Calculated properties

Formula & Space group & Case & Method & Remark & Result \\
\hline
CaRh2ZnP (calcium rhodium zinc phosphide) & #129 & - & r²SCAN & - & density ρ 6.91 g/cc; E_hull (compound itself excluded from the hull) -9 meV atom⁻¹; cohesion energy 4.44 eV/atom; N(EF) 0.41 per eV per atom \\
ScHfTaO6 (scandium hafnium tantalum oxide) & #102 & - & HSE06 & - & total magnetic moment per atom 0.00 μB per atom \\
InSb31O48 & #1 & - & r2SCANh & - & calculated band gap 2.96 eV \\
Ca-Ni-Sn compound CaNi4Sn & #216 & - & r²SCAN & - & density ρ 7.70 g/cc; E_hull (compound itself excluded from the hull) 97 meV atom⁻¹; cohesion energy 4.15 eV/atom; N(EF) 0.81 per eV per atom \\
Hf2Ta4Rh7Sb7 (hafnium tantalum rhodium antimonide) & #1 & (11-1) surface plane & r²SCAN & may be polar & E_surf 1.79 J/m^2 \\
ScGeSe3 & #148 & - & r2SCAN+rVV10 & - & G 20 GPa; E-modulus 50 GPa \\
Ca2Cu2Si (calcium copper silicide) & #139 & - & r²SCAN & - & density ρ 3.80 g/cc; E_hull (compound itself excluded from the hull) 252 meV atom⁻¹; cohesion energy 3.42 eV/atom; N(EF) 0.32 per eV per atom \\
Hf2GeSi3 & #38 & (001) surface plane & r²SCAN & - & E_surf 1.51 J/m^2 \\
CsRaBiTeO6 & #131 & - & PBEsol & - & total magnetic moment per atom 0.00 μB per atom \\
Mo3Te3I & #148 & (11-23) surface plane & r²SCAN & - & E_surf 0.27 J/m^2 \\
LaBi2Cu3O3S3 & Pmmn & - & r²SCAN & - & enthalpy of formation -1.27 eV/atom \\
Ac-Au compound Ac2Au & #62 & - & r²SCAN & - & density ρ 10.31 g/cc; E_hull (compound itself excluded from the hull) 42 meV atom⁻¹; cohesion energy 4.07 eV/atom; N(EF) 0.86 per eV per atom \\
Ag2NiAlO4 (silver nickel aluminum oxide) & #10 & - & r²SCAN & - & atomic volume 11.2 Å³ per atom \\
BiInF8 (bismuth indium fluoride) & #12 & - & HSE06+D3 & - & calculated minimum direct band gap 5.11 eV; calculated band-gap energy (incl. SOC) 5.15 eV; density ρ 4.33 g/cc; E_hull (compound itself excluded from the hull) 14 meV atom⁻¹ \\
strontium nitride fluoride & #62 & (101) surface plane & r²SCAN & on (101), C next to Sr, H to N & r2SCAN energy of CH4 fragments coadsorbed on neighboring sites -1.15 eV \\
CsNbBAsO6 & Pna21 & - & derived from HSE06, and from the study of self-trapping (r2SCAN, with the carrier's self-interaction removed) & - & calculated energy gap minus the level depth of the self-trapped hole polaron 2.26 eV \\
Al3AsS3 & Pmn21 & - & r2SCAN+rVV10 & - & density ρ 2.70 g/cc; E_hull (compound itself excluded from the hull) 40 meV atom⁻¹; cohesion energy 4.39 eV/atom \\
Bi6O8S & #148 & - & r²SCAN & - & ε∞ (r2SCAN) 6.21 \\
ThCo2Si2 (thorium cobalt silicide) & #139 & (001) surface plane & r²SCAN & on the Th side of (001), nearest to Si and Th & r2SCAN energy of CH4 fragments coadsorbed on neighboring sites 0.16 eV \\
ZnIn30MoO32 (zinc indium molybdenum oxide) & #99 & - & r²SCAN & the magnetic order is undecided & site magnetic moment (max.) 1.01 μB; saturation magnetic polarisation Js 0.02 T; energy advantage of parallel spin alignment over the best alternative arrangement 0.0 meV per magnetic atom \\
La4GeN2 & #63 & (130) surface plane & r²SCAN & - & E_surf 0.65 J/m^2 \\
Mo2Te3Se & #11 & - & r2SCAN+rVV10 & - & total magnetic moment per atom 0.00 μB per atom \\
Ru3Ir2ZnSi4 (ruthenium iridium zinc silicide) & #166 & - & r²SCAN & - & density ρ 11.33 g/cc; E_hull (compound itself excluded from the hull) 49 meV atom⁻¹; cohesion energy 5.88 eV/atom; N(EF) 0.13 per eV per atom \\
Ru2MnGe & Fm-3m & - & r²SCAN & - & total magnetic moment per atom 0.00 μB per atom \\